Task: estimate the DFT-PBEsol result for CoFeNi2 [F-43m, #216].
Answer: near-Fermi-level density of states (DOS, window half-width ≈ 0.2 eV) 1.063 states/eV per atom, average electron speed at the Fermi level 2.346 10⁵ m/s, spin polarization ratio near the Fermi energy -69.96 % and highest spin moment of any atom 2.663 Bohr magnetons

Q: What does rSCAN give for BiPb [Pm-3m, #221]?
A: The near-Fermi-level density of states (DOS, window half-width ≈ 0.2 eV) is 0.578 states/eV per atom and the average electron speed at the Fermi level is 11.66 10⁵ m/s.

Q: What does DFT-PBE give for NiAs-type AlAs?
A: The near-Fermi-level density of states (DOS, window half-width ≈ 0.2 eV) is 0.214 states/eV per atom, the average electron speed at the Fermi level is 6.509 10⁵ m/s and the energy relative to wurtzite is 240.1 meV per atom.

Task: estimate the rSCAN result for RuMo2Si6 [P-3m1] (at 1.5 GPa).
Answer: near-Fermi-level density of states (DOS, window half-width ≈ 0.2 eV) 0.507 states/eV per atom

Q: What does DFT-PBEsol give for Se3Te [P4/mmm, #123] (+1.6% uniaxial strain along [001], other dimensions held)?
A: The near-Fermi-level density of states (DOS, window half-width ≈ 0.2 eV) is 0.517 states/eV per atom and the σ_uniaxial (tensile > 0) is 1.917 GPa.

Task: estimate the DFT-PBE result for CoSnTi [P6_3/mmc, #194].
Answer: near-Fermi-level density of states (DOS, window half-width ≈ 0.2 eV) 0.877 states/eV per atom

Task: estimate the rSCAN result for cubic antiperovskite Cu3NPd (-1.5% biaxial strain in the (110) plane).
Answer: near-Fermi-level density of states (DOS, window half-width ≈ 0.2 eV) 0.091 states/eV per atom

Task: estimate the DFT (LDA) result for WO2 [Fm-3m] (at 6 GPa).
Answer: near-Fermi-level density of states (DOS, window half-width ≈ 0.2 eV) 1.364 states/eV per atom and average electron speed at the Fermi level 2.196 10⁵ m/s

Q: What does DFT (LDA) give for Co4Si4VZr [C2/m, #12]?
A: The near-Fermi-level density of states (DOS, window half-width ≈ 0.2 eV) is 0.615 states/eV per atom and the highest spin moment of any atom is 0.000 Bohr magnetons.

Task: estimate the LAK result for rock-salt GeC [Fm-3m].
Answer: near-Fermi-level density of states (DOS, window half-width ≈ 0.2 eV) 0.374 states/eV per atom and average electron speed at the Fermi level 6.982 10⁵ m/s

Q: What does DFT-PBEsol give for Ga3PSb2 [P3m1, #156]?
A: The near-Fermi-level density of states (DOS, window half-width ≈ 0.2 eV) is 0.048 states/eV per atom.

Q: What does LAK give for NiAs-type CuSn (+1% uniaxial strain along [0001], other dimensions held)?
A: The near-Fermi-level density of states (DOS, window half-width ≈ 0.2 eV) is 0.293 states/eV per atom and the average electron speed at the Fermi level is 11.69 10⁵ m/s.

Task: estimate the BLYP result for HfNb2CN2 [P3m1] (-1.5% biaxial strain in the (0001) plane).
Answer: near-Fermi-level density of states (DOS, window half-width ≈ 0.2 eV) 0.472 states/eV per atom, energy relative to the unstrained structure 5.500 meV per atom and average in-plane normal stress (+ tensile, − compressive) -5.283 GPa

Task: estimate the DFT-PBE result for Mo6InAs [Pm-3].
Answer: near-Fermi-level density of states (DOS, window half-width ≈ 0.2 eV) 0.526 states/eV per atom

Task: estimate the rVV10 result for GePbSe3 [P3m1, #156] (-3% biaxial strain in the (0001) plane).
Answer: near-Fermi-level density of states (DOS, window half-width ≈ 0.2 eV) 0.373 states/eV per atom, energy relative to the unstrained structure 8.583 meV per atom and average in-plane normal stress (+ tensile, − compressive) -1.735 GPa

Task: estimate the DFT-PBE result for γ-AlTi (+2.4% biaxial strain in the (100) plane, other dimensions held).
Answer: near-Fermi-level density of states (DOS, window half-width ≈ 0.2 eV) 0.938 states/eV per atom, average electron speed at the Fermi level 3.607 10⁵ m/s, energy relative to the unstrained structure 13.43 meV per atom and average in-plane normal stress (+ tensile, − compressive) 5.812 GPa

Task: estimate the PBE+D3(BJ) result for HfSeTe [P3m1, #156] (+1.5% uniaxial strain along [1-100]).
Answer: near-Fermi-level density of states (DOS, window half-width ≈ 0.2 eV) 0.200 states/eV per atom, average electron speed at the Fermi level 3.949 10⁵ m/s, energy relative to the unstrained structure 1.364 meV per atom and σ_uniaxial (tensile > 0) 1.200 GPa

Task: estimate the DFT-PBE result for MnO3Ru [R3c, #161] (+2% biaxial strain in the (0001) plane, other dimensions held).
Answer: near-Fermi-level density of states (DOS, window half-width ≈ 0.2 eV) 0.431 states/eV per atom, spin polarization ratio near the Fermi energy 97.96 %, highest spin moment of any atom 3.196 Bohr magnetons and average in-plane normal stress (+ tensile, − compressive) 6.805 GPa

Q: What does LDA (VWN) give for GeNi2 [P6_3/mmc, #194]?
A: The near-Fermi-level density of states (DOS, window half-width ≈ 0.2 eV) is 0.614 states/eV per atom.

Task: estimate the DFT-PBEsol result for AgCu [P4/mmm, #123] (-3% uniaxial strain along [001]).
Answer: near-Fermi-level density of states (DOS, window half-width ≈ 0.2 eV) 0.293 states/eV per atom and average electron speed at the Fermi level 10.15 10⁵ m/s

Task: estimate the r2SCAN+D4 result for Se [Pmma, #51] (+1.5% biaxial strain in the (001) plane).
Answer: near-Fermi-level density of states (DOS, window half-width ≈ 0.2 eV) 0.465 states/eV per atom and average electron speed at the Fermi level 10.19 10⁵ m/s

Task: estimate the DFT-PBEsol result for TaW4C5 [P-6m2] (+4.5% biaxial strain in the (0001) plane, other dimensions held).
Answer: near-Fermi-level density of states (DOS, window half-width ≈ 0.2 eV) 0.294 states/eV per atom, energy relative to the unstrained structure 108.6 meV per atom and average in-plane normal stress (+ tensile, − compressive) 33.27 GPa

Task: estimate the DFT-PBE result for CMoSi [I4mm, #107] (+1.6% biaxial strain in the (001) plane, other dimensions held).
Answer: near-Fermi-level density of states (DOS, window half-width ≈ 0.2 eV) 0.536 states/eV per atom, average electron speed at the Fermi level 4.131 10⁵ m/s, energy relative to the unstrained structure 6.076 meV per atom and average in-plane normal stress (+ tensile, − compressive) 4.997 GPa

Q: What does DFT-PBE give for CuSb2Si [P4/mmm, #123]?
A: The near-Fermi-level density of states (DOS, window half-width ≈ 0.2 eV) is 0.495 states/eV per atom.

Q: What does DFT-PBE give for NiAs-type STi (-1.6% uniaxial strain along [0001])?
A: The near-Fermi-level density of states (DOS, window half-width ≈ 0.2 eV) is 0.617 states/eV per atom.

Task: estimate the DFT-PBEsol result for CHf2S [P6_3/mmc, #194] (on the lattice of Nb2SC).
Answer: near-Fermi-level density of states (DOS, window half-width ≈ 0.2 eV) 0.159 states/eV per atom

Task: estimate the DFT-PBE result for PtS2Se2V [P-3m1, #164].
Answer: near-Fermi-level density of states (DOS, window half-width ≈ 0.2 eV) 0.330 states/eV per atom, spin polarization ratio near the Fermi energy 67.58 % and highest spin moment of any atom 1.538 Bohr magnetons

Task: estimate the MS2 result for zincblende BiGa [F-43m, #216] (+1.6% uniaxial strain along [001], other dimensions held) (remark: doubtful: the k-mesh, or the interpolation on it, may be too coarse).
Answer: near-Fermi-level density of states (DOS, window half-width ≈ 0.2 eV) 0.106 states/eV per atom

Task: estimate the DFT-PBE result for Ni3Hg2Ga [P4/mmm] (-0.75% uniaxial strain along [110]).
Answer: near-Fermi-level density of states (DOS, window half-width ≈ 0.2 eV) 0.566 states/eV per atom, energy relative to the unstrained structure 0.268 meV per atom and σ_uniaxial (tensile > 0) -0.747 GPa

Task: estimate the DFT-PBE result for Ge3Mo4Sn [R3m, #160].
Answer: near-Fermi-level density of states (DOS, window half-width ≈ 0.2 eV) 0.719 states/eV per atom

Q: What does PW91 give for Hf3Mo2N5 [R-3m]?
A: The near-Fermi-level density of states (DOS, window half-width ≈ 0.2 eV) is 0.438 states/eV per atom.

Task: estimate the DFT-r2SCAN result for FeNiPdPt [Pmmm, #47].
Answer: near-Fermi-level density of states (DOS, window half-width ≈ 0.2 eV) 0.625 states/eV per atom, average electron speed at the Fermi level 3.827 10⁵ m/s, spin polarization ratio near the Fermi energy -59.20 % and highest spin moment of any atom 3.450 Bohr magnetons